Simulation summary

cubic MnHfSr2O6 (Fm-3m, cubic) was studied in r2SCAN meta-GGA, where its highest spin magnetic moment among all atomic sites equals 2.800 Bohr magnetons.
Within PBE+U, orthorhombic Ni2CrBiO6 (Ama2, orthorhombic) is found to have a highest spin magnetic moment among all atomic sites of 1.770 Bohr magnetons.
Within PBE+U, EuMnGaAl2 (Pnma) is found to have a highest spin magnetic moment among all atomic sites of 6.740 Bohr magnetons.
Mo2Mn2Ni4P3 (Pmmn) was studied in DFT (PBE), where its highest spin magnetic moment among all atomic sites equals 2.450 Bohr magnetons.
hexagonal Mn6HfGe6 (P6/mmm, hexagonal) was studied in DFT (PBE), where its highest spin magnetic moment among all atomic sites equals 2.120 Bohr magnetons.
orthorhombic VTi3O6 (Cmmm, orthorhombic) was studied in PBE+U, where its highest spin magnetic moment among all atomic sites equals 2.670 Bohr magnetons.
CuZnSn2O6 (R3) (at 4 GPa) was studied in HSE06 hybrid DFT, where its highest spin magnetic moment among all atomic sites equals 0.697 Bohr magnetons.
Within HSE06 hybrid DFT, an isolated sheet of VPBr (+2% in-plane biaxial strain) (remark: doubtful: a missing or small moment may come from starting with too little spin, or none) is found to have a highest spin magnetic moment among all atomic sites of 0.000 Bohr magnetons.